DFT results

At the optB88-vdW//r²SCAN+rVV10 level, bis(cyclopentadienyl)ruthenium adsorbed on a full inhibitor layer of acetic acid (bound by AcOH + OH* → C2H3O2* + H2O; 3.4 per nm²), less one molecule per cell, on amorphous SiO2 surface bearing 4.1 OH groups per nm² (1.45 nm² surface unit cell) (remark: not checked against measurements; one patch of a glass that a learned potential made; the slab has a lower form) shows an energy change on adsorption of the intact molecule (negative if bound) of -0.83 eV.